DFT results

A S_Se^0 center in orthorhombic MgCdSSe in No. 25 (32-atom cell) was studied in DFT-PBE, where its calculated largest energy gap near the Fermi level equals 1.856 eV and its calculated HOMO-LUMO gap equals 1.856 eV. Within HSE06@PBE, the (110) surface of rocksalt LiCl in No. 225 (10.7 Å film) is found to have a VBM depth below vacuum of 7.71 eV. Within DFT-PBE, a P_Si center in rhombohedral Ge2SiC in No. 160 (1 in 7) (remark: doubtful: it includes the strain energy of another functional's geometry) is found to have an energy of substitution of -0.26 eV. Within DFT-PBE, the (11-20) surface of rhombohedral Cd2SeTe in No. 160 (6.8 Å film) is found to have an electron affinity of 4.05 eV. A S_Te center in trigonal In3GaTeSe3 in No. 156 (1 in 4) was studied in r2SCAN+D3(BJ), where its a equals 3.998 Å, its lattice constant c equals 16.96 Å, its average bond length at the dopant site (3 nearest neighbors) equals 2.518 Å and its atomic volume change ΔΩ/Ω0 equals -1.601 %. A neutral As vacancy (site 6 of 7) in Ga6AlAs7 in Cm (42-atom cell) was studied in revPBE, where its calculated HOMO-LUMO gap equals 0.000 eV. A two-dimensional structure of monoclinic Zr2SSe3 in No. 8 (2 layers) was studied in revTPSS, where its directionally averaged hole effective mass (harmonic mean) equals 0.199 m0. The (11-20) surface of rhombohedral Si2CGe in No. 160 (5.3 Å film) was studied in DFT-PBEsol, where its density of states N(E) averaged over approximately EF ± 0.2 eV equals 0.465 states/eV per atom. Within DFT-PBE, rhombohedral TiNbC2 in No. 166 is found to have a density of states N(E) averaged over approximately EF ± 0.2 eV of 0.316 states/eV per atom and an average Fermi velocity of 6.149 10⁵ m/s. A sheet of Sb4Se3Te3 in C2/m (2 layers) was studied in r2SCAN+D4, where its electron affinity equals 4.52 eV. The (11-20) surface of trigonal Cd2STe in No. 156 (6.5 Å film) was studied in DFT-PBEsol, where its surface energy σ equals 0.26 J m-2. Within EAM (force field), Fe2Ni3 in C2/m (remark: without LO-TO splitting) is found to have a top zone-centre optical mode of 420 cm-1. Within DFT (r2SCAN), a Ga_Pb center in rocksalt PbSe (1 in 16) (remark: doubtful) is found to have an energy of substitution of 1.30 eV. Within r2SCAN+D3(BJ), a neutral Al vacancy in ScGa2AlO6 in R3 (40-atom cell) is found to have a total spin magnetic moment of the cell of 3 μ_B and a largest on-site spin moment of 0.490 μ_B. Within PET-OMat-S (machine-learned potential), trigonal CdGeN2 in No. 156 is found to have a bulk modulus B of 113 GPa. Within PBE0, a V_As^0 center in trigonal SrMg2As2 in No. 164 (under -3% of biaxial strain in the (0001) plane (on the ordered crystal's own axes), 30-atom cell) (remark: doubtful: the moment doesn't fit the electron count, so bands are partly filled on this k-mesh) is found to have a calculated largest energy gap near the Fermi level of 1.635 eV, a calculated HOMO-LUMO gap of 0.000 eV, a total spin magnetic moment of the cell of 0.509 μ_B and a largest on-site spin moment of 0.018 μ_B.